La4SnTe3 (space group I4/mmm)
functional: r²SCAN+rVV10
number of electrons in occupied 5d states per La atom: 2.1
occupied La 5d band center relative to the Fermi level: -2.79 eV
number of electrons in occupied 4f states per La atom: 0.2
occupied La 4f band center relative to the Fermi level: -1.97 eV
number of electrons in occupied 5s states per Sn atom: 1.4
occupied Sn 5s band center relative to the Fermi level: -7.01 eV

RhZnSr2O5 (space group Cmc21, #36)
functional: r2SCAN
magnetic moment on the rhodium atom: 0.49 Bohr magnetons